When V8Ga in Fmmm is calculated with r2SCAN, the avg. Bader vol. (V) is 13.2 Å^3 and the avg. Bader vol. (Ga) is 17.1 Å^3.